Calculated properties

Within r2SCAN, an O atom (neighbours In at 2.03 Å (which has 5 O), In at 2.04 Å (5 O), In at 2.36 Å (6 O); 3.99 Å from the defect) at an O vacancy (charge 0; the missing O was bonded to 1 In, 1 Ga and 2 Zn; nearest metals In at 1.6 Å, Zn at 1.8 Å, Ga at 2.3 Å, Zn at 2.8 Å and Ga at 3.4 Å) in non-crystalline InGaZnO4 formed by cooling at 270 kelvin per picosecond (remark: such values missed their lab check; a learned potential made the glass) is found to have a quadrupole coupling C_Q of ¹⁷O of 3.90 MHz and a field-gradient asymmetry η of 0.38.